Calculated properties

Cl/Mo(111) (bcc) with one Cl adatom per cell (155 Å² surface cell) was studied in r2SCAN meta-GGA, where its avg. Mo-Cl bond length, deposit–substrate equals 2.53 angstrom.